Calculated properties

With r2SCAN, we obtain for the asymmetric 54.0° grain boundary (-2 -11 8)/(-4 -1 2) (Σ63) in fcc Ir (remark: a lower structure may exist) a radius of the largest empty sphere, measured to the nearest nucleus of 2.25 Å.
With r2SCAN, we obtain for the Σ13 (510)[001] symmetric tilt grain boundary in C11b WSi2 a radius of the largest interstitial hole, to the nearest nucleus of 1.99 Å.
Calculations on hcp Zn asymmetric GB, 70°, (1̄ 4̄ 5 14)/(3 2̄ 1̄ 0) with r2SCAN (remark: a lower structure may exist; may depend on the cell's size) yield a radius of the largest empty sphere, measured to the nearest nucleus of 2.22 Å.
With r2SCAN, we obtain for the Σ37 (743)[-111] symmetric tilt grain boundary in CsCl-type RuAl (remark: may depend on the cell's size) a radius of the largest interstitial hole, to the nearest nucleus of 1.92 Å.
Calculations on the Σ13 (320)[001] symmetric tilt grain boundary in fluorite NiSi2 with r2SCAN yield a radius of the largest interstitial hole, to the nearest nucleus of 2.45 Å.
With r2SCAN, we obtain for the Σ3 (111)[1-10] symmetric tilt grain boundary in diamond-cubic C a radius of the largest interstitial hole, to the nearest nucleus of 1.65 Å.
With r2SCAN, we obtain for the Σ43 (335)[1-10] symmetric tilt grain boundary in CsCl-type RhAl a radius of the largest interstitial hole, to the nearest nucleus of 2.21 Å.
With r2SCAN, we obtain for the Σ5 (001) twist grain boundary in bcc W a radius of the largest interstitial hole, to the nearest nucleus of 2.18 Å.
Calculations on the Σ15 (5-12)[11-2] symmetric tilt grain boundary in fcc Cu with r2SCAN yield a radius of the largest interstitial hole, to the nearest nucleus of 2.14 Å.
With r2SCAN, we obtain for the asymmetric 73° grain boundary (-1 0 4)/(2 0 1) in D022 Al3Ti a radius of the largest empty sphere, measured to the nearest nucleus of 2.41 Å.
With r2SCAN, we obtain for the Σ25 (534)[11-2] symmetric tilt grain boundary in bcc Nb (remark: may depend on the cell's size) a radius of the largest interstitial hole, to the nearest nucleus of 2.07 Å.
Calculations on the (112̄4) twin boundary in TaN of WC structure type with r2SCAN yield a radius of the largest interstitial hole, to the nearest nucleus of 2.03 Å.
Calculations on the Σ25 (430)[001] symmetric tilt grain boundary in fluorite CoSi2 with r2SCAN (remark: may include another fault beside the boundary; a lower structure may exist; may depend on the cell's size) yield a radius of the largest interstitial hole, to the nearest nucleus of 2.46 Å.
Calculations on the (3̄01) TB in β-Ga₂O₃ with r2SCAN yield a radius of the largest interstitial hole, to the nearest nucleus of 2.39 Å.
With r2SCAN, we obtain for the (213̄4) twin boundary in MoP of WC structure type a radius of the largest interstitial hole, to the nearest nucleus of 2.18 Å.
With r2SCAN, we obtain for the (404̄1) twin boundary of WC (WC structure) (remark: a lower structure may exist) a radius of the largest interstitial hole, to the nearest nucleus of 2.04 Å.
Calculations on the asymmetric 43.2° grain boundary (5 -8 4)/(-10 -2 1) (Σ35) in fcc Rh with r2SCAN yield a radius of the largest empty sphere, measured to the nearest nucleus of 2.11 Å.
With r2SCAN, we obtain for a Σ13 symmetric tilt grain boundary with boundary plane (314̄0) and tilt axis [0001] in AlB₂-type TiB₂ a radius of the largest interstitial hole, to the nearest nucleus of 1.78 Å.
With r2SCAN, we obtain for the Σ5 (310) twin boundary in B20 CoSi (remark: r2SCAN probably overstates its magnetism) a radius of the largest interstitial hole, to the nearest nucleus of 1.98 Å.
Calculations on the Σ11 (113)[1-10] symmetric tilt grain boundary in rock-salt HfN with r2SCAN yield a radius of the largest interstitial hole, to the nearest nucleus of 2.26 Å.
With r2SCAN, we obtain for the asymmetric 27.8° grain boundary (2 -8 7)/(-10 4 1) (Σ13) in fluorite PtAl2 (remark: may depend on the cell's size) a radius of the largest empty sphere, measured to the nearest nucleus of 2.61 Å.
With r2SCAN, we obtain for the antiphase boundary on (1 1 0) with displacement vector 1/2[1 -1 0] in L12 Al3Li a radius of the largest empty sphere, measured to the nearest nucleus of 2.00 Å.
Calculations on the Σ37 (743)[-111] symmetric tilt grain boundary in CsCl-type NiAl with r2SCAN (remark: a lower structure may exist; may depend on the cell's size) yield a radius of the largest interstitial hole, to the nearest nucleus of 1.90 Å.
Calculations on the Σ3 [11̄0] asymmetric tilt grain boundary with boundary planes (110) and (114) in bcc Ta with r2SCAN (remark: may depend on the cell's size) yield a radius of the largest interstitial hole, to the nearest nucleus of 2.13 Å.